When the (001) surface of BaZnS2 (space group Pnma) (ending in S over Ba, from the bulk band edges) is calculated with hybrid DFT (HSE06), the ionization energy is 5.9 eV.

When the (010) surface of beta-Sn2P2O7 (space group P-1) (ending in half a plane of O over Sn) is calculated with DFT (r2SCAN), the change in distance of the outermost O atoms from the slab midplane on relaxation is -0.20 Å.

We ran DFT (r2SCAN) on rhombohedral Ba4PtO6(11-20) surface (space group R-3c) (outermost layer 2 Ba, subsurface 2 O) and found that its change in distance of the outermost Ba atoms from the slab midplane on relaxation is -0.15 Å.

When a substitutional N impurity at the Ge site in cubic NbRhGe (space group F-43m) is calculated with r2SCAN with HSE06 band edges (remark: further charges may be stable), the no. of unpaired electrons for defect charge +1 is 0.00 and the no. of unpaired electrons for defect charge -2 is 1.

We ran r2SCAN+rVV10 on monoclinic bismuth disulfide(1 0 0) surface (space group P21) (outermost layer S, subsurface S and BiS, from the bulk band edges) and found that its conduction band minimum below the vacuum level is 4.6 eV.

We ran DFT (r2SCAN) on hole self-trapping in hexagonal Ba3(BO3)As (space group P63/mmc) (remark: no self-trapped carrier was found) and found that its self-trapping energy is 0.00 eV.

We ran r2SCAN with HSE06 band edges on a substitutional Mg impurity at the La site in orthorhombic lanthanum gallium oxide (space group Pnma) (defect formation energy minimized over growth conditions) and found that its defect formation enthalpy with the Fermi energy at midgap is 1.25 eV.

When a N vacancy defect in hexagonal boron nitride is calculated with hybrid DFT (HSE06), the zero-phonon line (ZPL) for hole capture at q = 0 is 3.31 eV, the dFC (hole capture, initial charge state 0) is 0.81 eV, the mean phonon energy of the q → q + 1 hole-capture transition with q = 0 is 103 meV, the lower bound on the Huang–Rhys factor S for hole capture in charge state 0 is 7.9, the classical activation energy for non-radiative capture of a hole by the defect with charge 0 is 1.92 eV and the vertical emission energy for radiative hole capture by the 0 state is 2.50 eV.

We ran r2SCAN with HSE06 band edges on a substitutional Mg impurity at the Al site in tetragonal aluminium tantalate (space group I41md) (defect formation energy minimized over growth conditions) (remark: further charges may be stable) and found that its defect formation enthalpy with the Fermi energy at midgap is 0.30 eV.

When monoclinic lanthanum diarsenide(1 0 -2) surface (space group P21/c) (outermost layer As, subsurface LaAs, from the bulk band edges) is calculated with r2SCAN+rVV10, the ionization energy is 4.5 eV.

We ran r2SCAN with HSE06 band edges on interstitial H in AgAlSeS (space group Cc) and found that its ZPL energy for electron capture by the 0 charge state is 1.43 eV, its relaxation energy E_rel (electron capture, initial charge 0) is 1.13 eV, its mean energy of the phonons coupled to electron capture by a center of charge 0 is 28 meV, its lower bound on the Huang–Rhys factor S for electron capture in charge state 0 is 40.3 and its classical energy barrier to non-radiative electron capture by the defect in charge state 0 is 0.02 eV.

We ran DFT (r2SCAN) on rhombohedral Li8TaNb7O24 (space group R3) and found that its atomic volume is 11 Å³ per atom.

We ran hybrid DFT (HSE06) on a Se-on-Zn antisite defect in monoclinic Zn3SeS2 (space group Cc) (position 4a, x/a = 0.02, y/b = 0.41, z/c = 0.01) and found that its transition level ε(−/2−) measured from the VBM is 2.28 eV and its transition level ε(−/2−) measured down from the CBM is 0.71 eV.

When a neutral N vacancy defect in monoclinic Zr8ON2 (space group C2/m) (N-rich regime) is calculated with DFT (r2SCAN), the defect formation enthalpy ΔHf is 4.5 eV.

We ran r2SCAN+rVV10 with HSE06 band edges on N on Te's site in Cd3BeTe4 (space group P-43m) and found that its transition level ε(0/−) measured from the VBM is 0.13 eV and its transition level ε(0/−) measured down from the CBM is 1.97 eV.

When cubic Sc6In2O(1 1 0) surface (space group Fm-3m) (outermost layer a half-occupied layer of Sc, subsurface Sc2In2O) is calculated with DFT (r2SCAN), the half the trace of the surface stress tensor (tensile positive) is 0.7 N/m.